DFT results

PBEsol run on monoclinic (P21/c) HfO2 with La on 6.25% of the cation sites and P on 6.25% of the cation sites, stress-free, one quasi-random Hf28La2P2O64 cell (remark: not checked against measurements) finished: smallest pseudocubic lattice constant = 5.167 Å, intermediate-length cell edge in the pseudocubic setting = 5.168 Å, pseudocubic long-axis length = 5.358 Å